Calculated properties

Within HSE06 + transition-state theory with r²SCAN prefactors, interstitial H in amorphous In-Ta-O with an In/Ta atomic ratio of 5/1 (averaged across sites) (remark: a learned potential made the glass; not checked against measurements) is found to have a lg(k/s⁻¹) of the lowest-barrier H⁺ hop to a different O at 100 °C, charge state +1 of 5.5 and a lg(k/s⁻¹) of the lowest-barrier H⁺ hop to a different O at 250 °C, charge state +1 of 7.6.
Within r²SCAN on HSE06 geometries, a complex of a gallium dopant on a tin site and a niobium dopant on a tin site in cassiterite (SnO2) (Q = +1, S = 1/2, point group ~Cs) is found to have an integrated spin density summed over all Ga sites of -0.01 electrons, an integrated spin density summed over all Nb sites of 0.00 electrons, an integrated spin density summed over all O sites of 1.03 electrons and an integrated spin density summed over all Sn sites of -0.02 electrons.
Within r²SCAN-D4//ωB97X-D3(BJ), the pre-reaction complex of the gas-phase insertion RhCl3 + SiHCl → Rh(SiHCl2)Cl2 (spin-zero state) (remark: not checked against measurements; a ground state's spin is unsure) is found to have a H_rel (298 K, separated reactants as zero) of -119.3 kJ/mol.
Within ωB97M-V/SMD//B3LYP-D4, the Si-H bond of SiH3-H oxidized by aqueous H2O2 in the presence of F⁻ (3 more explicit waters, c(etchant) = 1 mol/L, etchant preassembled, oxidation in multiple steps) (remark: this method missed its lab check; the change with temperature is unreliable) is found to have an overall free-energy barrier ΔG‡ (80 °C, largest climb from the reactants or any earlier minimum) of 131.2 kJ/mol and a log10 k (Eyring, per bond, k in s⁻¹, 80 °C, 1 M preassociated etchant) of -6.5.
Within HSE06, a complex of a zirconium dopant on an aluminum site and a hydrogen interstitial in wurtzite AlN [No. 186] (charge -1, spin 1/2, about Cs symmetry, nucleus: N with 4 Al at 1.83 to 1.92 Å, 3.63 Å from the atom with the most spin) is found to have a spin-up minus spin-down p occupation in the atom's PAW sphere of 0.009 electrons.
a Ga dangling bond (backed by three As) with Mg in place of the Ga near the interface of Al2O3 on In0.5Ga0.5As(110) (depth 0.8 Å in In0.5Ga0.5As, interface 2 = lower (110) In0.5Ga0.5As face meeting Al2O3) was studied in HSE06 (remark: one site in one model; shallow levels aren't counted), where its stable charge state across the In0.5Ga0.5As band gap equals 0.00 e.
A loss peak (mostly the O-H stretch of weakly hydrogen-bonded OH bonded to Si) in the infrared difference spectrum (after less before, reacting groups only, field normal to the surface, 20 cm-1 line width) of the step O-SiMe3* + SiH2(NEt2)2 → O-SiH2(NEt2)* + SiMe3(NEt2) (earlier: SiMe3(NMe2) binds at O-H and loses NMe2 as HNMe2) on α-cristobalite SiO2(101) with 4.9 single silanols per nm² (1.6 nm² cell) was studied in r²SCAN+rVV10 (remark: not checked against measurements; the product may have lower forms), where its infrared (IR) absorption intensity lost per simulation cell, as for one line of the same height equals 17 km/mol.
Within HSE06, a complex of substitutional gallium and substitutional selenium in diamond cubic Si [No. 227] (charge 0, spin 1/2, about C3v symmetry, nucleus: Si with 3 Si at 2.34 Å and 1 Se at 2.49 Å, with the most spin, mean of 3 alike) (remark: probably depends on the cell's size; the isotropic part lacks core polarization) is found to have a smallest-magnitude principal value of the ²⁹Si hyperfine tensor of -13.9 MHz, a ²⁹Si hyperfine parameter A2 (principal values ordered by magnitude) of -14.0 MHz and a largest-magnitude principal value of the ²⁹Si hyperfine tensor of -48.7 MHz.
Within r2SCAN, a boron antisite on the nitrogen site in h-BN (spin magnetic moments of 1 and 0 μB in charge states +1 and 0, respectively) (remark: one vibration describes it poorly; such values missed their lab check) is found to have an accepting-mode phonon energy ħΩ for charge state +1, along the +1/0 configuration coordinate of 26 meV, a Huang–Rhys factor in charge state 0, starting from the geometry of charge state +1 of 77, an accepting-mode phonon energy ħΩ for charge state 0, along the +1/0 configuration coordinate of 15 meV and a 0 K emission peak width (FWHM) for capture of a CBM electron by the +1 charge state of 0.38 eV.
Si3H8_ads + I_ads → SiH3SiH2SiH2_ads + HI_ads on mixed Mo/Si-terminated tetragonal MoSi2(110) was studied in harmonic transition-state theory on RPBE//rev-vdW-DF2 (remark: a bond is so stretched that an adsorbate may be little more than its pieces), where its log10 of the reverse rate coefficient in s⁻¹ per surface site at 300 °C, for unit coverages of the reacting species equals 11.6.
TaN [No. 189] (ε phase, (01-10)[0001] shear, other stress components relaxed) was studied in r2SCAN (remark: not checked against measurements; in r2SCAN an instability sets in before the peak), where its engineering shear strain γm corresponding to the stress maximum equals 24.5 %.
Within HSE06, indium interstitial migration in rhombohedral perovskite AlLaO3 (path: the lowest for long-range travel within one plane, charge +1) (remark: depends on the cell's size; not checked against measurements) is found to have an activation energy for migration of 1.08 eV.